| Compound | Symmetry | Case | Theory | WF [eV] |
|---|---|---|---|---|
| Ni2SnAs | Pmmn | (001) surface, 13.0 Å film | r2SCAN+rVV10 | 4.58 |